Calculations on an ordered monolayer of the alkyne C20H38 (R-C≡CH → RCC* + ½ H2, R = octadecyl) on bare Co(0001) substrate (grafting density 3.81 molecules/nm², 1 per simulation cell) with r²SCAN+rVV10 on rev-vdW-DF2 geometries (remark: not checked against measurements; uncertain by about 0.2 μB) yield a spin moment change Δms of the FM slab on coating of -0.3 μB per molecule. With r²SCAN+rVV10 on rev-vdW-DF2 geometries, we obtain for an ordered monolayer of the amine C12H27N (R-NH2 → RNH2*, R = dodecyl) on bare Ni(111) substrate (grafting density 5.5 molecules/nm², 2 per simulation cell) (remark: not checked against measurements; uncertain by about 0.2 μB) a spin moment change Δms of the FM slab on coating of -0.4 μB per molecule.